| formula | space group | case | method | remark | result |
|---|---|---|---|---|---|
| gaseous MoCl3(NMe2)⁻ | - | quartet, anion of: trichloro(dimethylamido)molybdenum | ωB97X-D3(BJ) | - | zero-point vibrational energy 2.323 eV |
| amorphous SiO$_2$ with 4.1 OH/nm² | - | reaction O-H* + SiMe(NMe2)3 → O-SiMe(NMe2)2* + HNMe2 (SiMe(NMe2)3 = tris(dimethylamino)(methyl)silane), A = 1.45 nm² per cell | r²SCAN+rVV10 | one patch of a glass that a learned potential made; the slab has a lower form | d$_{TS}$(H–N) of the bond formed in the reaction 1.02 Å; d$_{TS}$(Si–O) of the bond formed in the reaction 2.09 Å; O–H separation at the saddle point for the bond that breaks 2.11 Å; Si–N separation at the saddle point for the bond that breaks 2.03 Å; lower bound on the imaginary frequency of the transition state 63 cm⁻¹; zero-point vibrational energy (ZPVE) correction to the transition-state energy vs separated reactants 0.19 eV |
| low-density a-InGaZnO$_4$ (ρ = 5.53 g/cm³) | - | nearest metal to an H on metal at an O vacancy holding two H (charge 0) | r²SCAN ΔSCF | not checked against measurements; a learned potential made the glass; some sites include a lasting rearrangement of the glass | avg. ΔBE(Ga 2p) (6 Ga sites, vs. mean Ga BE of the defect-free film) -0.05 eV; lower end of the range of Ga 2p binding-energy shifts ΔE$_b$ at 6 Ga sites (zero at the Ga mean of the film without defects) -0.40 eV; Ga 2p core-level binding energy shift relative to the Ga average in the defect-free film (maximum over 6 sites where the atom is Ga) 0.45 eV; 1σ spread of the Ga 2p core-level binding-energy shift over 6 sites where that atom is Ga 0.28 eV; avg. ΔBE(Zn 2p) (4 Zn sites, vs. mean Zn BE of the defect-free film) 0.13 eV; lower end of the range of Zn 2p binding-energy shifts ΔE$_b$ at 4 Zn sites (zero at the Zn mean of the film without defects) -0.10 eV |
| isolated neutral P–Kr atom pair | - | lowest electronic state obtained, classical binary collision, repulsive part of the potential only, phosphorus on krypton at rest, incident energy in the lab frame | scalar-relativistic r²SCAN | not checked against measurements | nuclear stopping cross-section S$_n$(E) at E = 137 eV 213 eV Å²; nuclear stopping cross-section S$_n$(E) at E = 411 eV 363 eV Å²; nuclear stopping cross-section S$_n$(E) at E = 1370 eV 579 eV Å²; nuclear stopping cross-section S$_n$(E) at E = 4109 eV 813 eV Å² |
| zincblende Si$_{0.5}$Ge$_{0.5}$ | F$\bar{4}$3m, No. 216 | cobalt replacing silicon, chemically ordered alloy, most stable configuration at every charge state | DD-r²SCAN | not checked against measurements | relaxation volume ΔV$_{rel}$ of the -1 charge state, Fermi energy at the valence band edge -1.4 Å3; V$_{rel}$ (q = -1, E$_F$ = CBM) 1.3 Å3; min. slope of formation energy vs. (001) biaxial tensile strain across orientational variants of the defect, q = -1, E$_F$ = VBM -10 meV/%; upper bound over defect orientations of the formation energy change per unit tensile biaxial strain in the (001) plane, charge -1, Fermi level at VBM 48 meV/%; strain derivative of the defect formation energy for uniaxial stress along [110] (tensile strain positive), charge state -1, E$_F$ at the VBM, minimum over defect orientations -5 meV/%; max ∂E$_{form}$/∂ε for [110] uniaxial stress, tension positive, maximum taken over orientations, charge state q = -1, ε$_F$ = VBM 23 meV/% |
| OH⁻-mediated Si–N bond breaking in the Si(NH$_2$)F$_2$-NHSiH$_3$ cluster model of silicon nitride in water | - | extra explicit waters: 3, etchant: 1 M, mechanism: associative | ωB97M-V/C-PCM//B3LYP-D4 | this method missed its lab check | Gibbs energy change ΔG for forming the prereaction complex from the separated reactants at 25 °C 26.7 kJ mol⁻¹; relative Gibbs energy of TS1 (Si-O bond forming and H transfer, 25 °C, separated reactants taken as zero) 41.2 kJ mol⁻¹; ΔG(INT1, adduct) at 25 °C relative to separated reactants -47.2 kJ mol⁻¹; free energy of the hydrogen-transfer transition state TS2 with respect to the isolated reactants at 25 °C 4.6 kJ mol⁻¹; ΔG of the second intermediate vs. separated reactants (adduct, 25 °C) 2.7 kJ mol⁻¹; ΔG(TS3, Si–N cleavage + H transfer) vs. separated reactants at 25 °C 5.9 kJ mol⁻¹ |
| 4H-SiC(0001) slab with one OH adsorbed on every first-layer Si atom | - | band of the rock of CH3 bonded to Si (mixed with the Si-O stretch of OH bonded to Si; the highest in wavenumber of 3 such; 4 modes per cell) at the reacting site after the step O-H* + SiMe3(NMe2) → O-SiMe3* + HNMe2, in-plane cell area of 1.0 nm² | rev-vdW-DF2 | not checked against measurements; an idealized termination; the product may have lower forms | integrated IR absorption intensity per cell, polarised along the surface normal 60 km/mol |
| threefold-coordinated Ga atom with one dangling bond and three N neighbours, near the interface between SiO$_2$ and the polar faces of Al$_{0.25}$Ga$_{0.75}$N | - | 0.6 Å into the Al0.25Ga0.75N from interface 1, the metal face, (0001), of Al0.25Ga0.75N against SiO2, total charge 0, reaction: Ga• + HCl → Ga-Cl + H | hybrid DFT (HSE06) | one path at one site in one model; the released atom ends up bonded, not free; an end point may not be fully relaxed; may include a change elsewhere in the stack; more than one step, with one saddle converged; not checked against measurements | E$_a$,rev 0.99 eV |
| first transition state in the aqueous cleavage of the Si-O bond of Si(OH)3-OPO(OH)2 (a cluster model of phosphosilicate glass) by HF2⁻ | - | 3 further explicit waters, etchant at 1 mol/L, associative path; at this point: Si-F forms and 2 H transfers | ωB97M-V/SMD//B3LYP-D4 | - | WBI of the Si–O bond to the leaving group 0.64; IAO charge on the central Si atom 1.93 e; IAO charge q(O) of the leaving atom -0.98 e; Si-F Wiberg bond order (forming bond) 0.21 |
| adlayer of NiCp on Al/Ni-terminated NiAl(110) | - | in-plane cell area 1.64 nm² | r²SCAN+rVV10//rev-vdW-DF2 | not checked against measurements | average formation energy per adsorbate at a coverage of 4.3 nm⁻², relative to bulk Ni and gas-phase CH$_4$ and H$_2$ 6.17 eV |
| amorphous In-Ga-Zn oxide (In:Ga:Zn = 2:1:1) | - | O atom (bonded to 2 In and 2 Zn; 2.68 Å from the defect) at an O vacancy holding one H (charge +1; as H on metal; the missing O was bonded to 1 In, 1 Ga and 2 Zn; nearest metals In at 1.9 Å, Zn at 2.0 Å, Zn at 2.1 Å, Ga at 2.2 Å and Ga at 3.6 Å) | HSE06 on r²SCAN geometries | such values missed their lab check; a learned potential made the glass | ¹⁷O QCC (C_Q) -2.44 MHz |
| free-standing monolayer 2H-WSe$_2$ with F replacing Se next to a vacancy of Se in the opposite Se plane | - | - | hybrid DFT (HSE06) | - | favoured charge state q for E$_F$ in the middle of the gap 0.00 e; upper end of the range of stable charges 1 e; minimum stable charge state -1 e |
| gas-phase negative ion formation via e⁻ + PBr$_3$ → PBr$_2$ + Br⁻ | - | - | ωB97M-V//ωB97X-D3(BJ) | not checked against measurements | thermodynamic threshold (T = 0 K) -0.70 eV |
| amorphous indium-zinc oxide (2:1 In:Zn) | - | O atom (bonded to 2 In and 1 Zn at 1.92 to 2.07 Å), defect-free quenched configuration #1 | HSE06 on r²SCAN geometries | such values missed their lab check; a learned potential made the glass | ¹⁷O QCC (C_Q) 5.64 MHz |
| fluorinated β-Ga2O3(010), with 2.9 terminal F and 8.7 bridging F per nm² | - | surface O atom (bonded to 4 Ga; 2.9 Å below the surface's top heavy atom; one of 4 alike) | r²SCAN on r²SCAN+rVV10 geometries | the surface is metastable, as it has a lower form | ground-state partial charge on O from Bader analysis -1.29 e; O Bader charge (core-hole state, incl. hole charge) -0.80 e |
| dissociation of adsorbed MoH(CO) into adsorbed Mo(CO) and H on Mo(110) | - | - | optB88-vdW//rev-vdW-DF2 | the same calculation in rev-vdW-DF2 missed its lab check | E$_a$ from the adsorbed reactant 0.46 eV |